First-principles data

WC predicts that orthorhombic GeSe2Sn (Pmn21) (+1.6% biaxial strain in the (010) plane, other dimensions held) has a hole conductivity effective mass (directional harmonic mean) of 0.253 m₀.

DFT (r2SCAN) predicts that monoclinic GeO8Si2Sn (Pm) (+2% biaxial strain in the (010) plane) has a computed min. direct gap of 2.478 eV.